{"formula": "Mo3W2Nb4", "sg": "P-3m1", "xc": "PET-OMat-S (machine-learned potential)", "remark": "without LO-TO splitting", "top zone-centre optical mode [1/cm]": 237}
{"formula": "AlAg5Co", "sg": "I4mm", "xc": "PET-OMat-S (machine-learned potential)", "remark": "without LO-TO splitting", "top zone-centre optical mode [1/cm]": 235}
{"formula": "PdCoSe3", "sg": "R3c", "xc": "PET-OMAD-S (machine-learned potential)", "remark": "without LO-TO splitting", "top zone-centre optical mode [1/cm]": 254}
{"formula": "GaCoRuV", "sg": "F-43m", "xc": "SevenNet-l3i5 (machine-learned potential)", "remark": "without LO-TO splitting", "top zone-centre optical mode [1/cm]": 195}
{"formula": "C28H26Pb2", "sg": "P-1", "xc": "rVV10", "remark": "without LO-TO splitting", "top zone-centre optical mode [1/cm]": 3149}
{"formula": "AlZnCoRh", "sg": "F-43m", "xc": "vdW-DF3-opt1", "remark": "without LO-TO splitting", "top zone-centre optical mode [1/cm]": 320}
{"formula": "W2ZrSe8", "sg": "P-3m1", "xc": "rVV10", "remark": "without LO-TO splitting", "top zone-centre optical mode [1/cm]": 320}
{"formula": "VNbCr2O8", "sg": "P2/m", "xc": "MACE-MPA-0 (machine-learned potential)", "remark": "without LO-TO splitting", "top zone-centre optical mode [1/cm]": 759}
{"formula": "C3H3BrN2O3", "sg": "P21/m", "xc": "rVV10", "remark": "without LO-TO splitting", "top zone-centre optical mode [1/cm]": 3113}
{"formula": "C20H12I2N4O4", "sg": "Cc", "xc": "rVV10", "remark": "without LO-TO splitting", "top zone-centre optical mode [1/cm]": 3151}
{"formula": "Ta2PbK2O7", "sg": "I4/mmm", "xc": "SevenNet-0 (machine-learned potential)", "remark": "without LO-TO splitting", "top zone-centre optical mode [1/cm]": 776}
{"formula": "HfLu3N4", "sg": "Cmmm", "xc": "PET-OMAD-S (machine-learned potential)", "remark": "without LO-TO splitting", "top zone-centre optical mode [1/cm]": 615}